{"formula": "ZrPdSi (zirconium palladium silicide)", "sg": "#189", "case": "(10-10) facet, 17.1 Å thick layer", "xc": "GGA-PBEsol", "electronic density of states near the Fermi level (within about 0.2 eV) [states/eV per atom]": 0.566}
{"formula": "HfMoN (hafnium molybdenum nitride)", "sg": "#129", "xc": "HSE", "electronic density of states near the Fermi level (within about 0.4 eV) [states/eV per atom]": 0.300}
{"formula": "RuRb2Cl4Br2", "sg": "#139", "case": "(100) facet, 7.1 Å thick layer", "xc": "r²SCAN", "mean NN distance [angstrom]": 2.613, "film thickness (nucleus to nucleus) [angstrom]": 6.796, "closest atom–atom distance [angstrom]": 2.312}
{"formula": "TiBi", "sg": "P4/nmm", "case": "sheet, 1 layer", "xc": "r²SCAN+D3(BJ)", "formation energy per atom [eV atom⁻¹]": -0.12}
{"formula": "intermetallic BaCaSn", "sg": "#62", "case": "(010) facet, 10.5 Å thick layer", "xc": "HSE", "surface energy γ [J m⁻²]": 0.65}
{"formula": "intermetallic Fe4Pt3Ni", "sg": "#123", "case": "(110) facet, 5.6 Å thick layer", "xc": "SOGGA", "work function φ [eV]": 4.99}
{"formula": "Sc5Ti3N8 (scandium titanium nitride)", "sg": "#166", "case": "V_N (q = 0) defect (next to 3 Sc and 3 Ti), 32-atom simulation cell", "xc": "r²SCAN+D3(BJ)", "electronic density of states near the Fermi level (within about 0.4 eV) [states/eV per atom]": 0.273}
{"formula": "BaTeI", "sg": "#12", "case": "V_I (q = 0) defect, 30-atom simulation cell", "xc": "HSE", "theoretical largest energy gap near the Fermi level [eV]": 1.262, "theoretical E_gap (HOMO-LUMO) [eV]": 0.000}
{"formula": "MgGa2", "sg": "I4/mmm", "xc": "GGA-PBEsol", "B_0 [GPa]": 50}
{"formula": "RbHS", "sg": "R3m", "case": "Cs substituting for Rb, 1 in 12", "xc": "r²SCAN", "unit-cell parameter a [angstrom]": 5.242, "lattice constant c [angstrom]": 10.19, "average nearest-neighbor distance at the 3-coordinate dopant site [angstrom]": 3.127, "volume change per atom [%]": 1.479}
{"formula": "Mg3Pd2Ag3", "sg": "P-62m", "case": "(10-10) surface, 6.3 Å film", "xc": "r²SCAN", "mean NN distance [angstrom]": 2.715, "film thickness (nucleus to nucleus) [angstrom]": 4.767, "closest atom–atom distance [angstrom]": 2.639}
{"formula": "BiAg2SbO2S2", "sg": "#74", "xc": "r²SCAN+D4", "remark": "doubtful: it includes the strain energy of another functional's geometry", "formation energy per atom [eV atom⁻¹]": -0.74}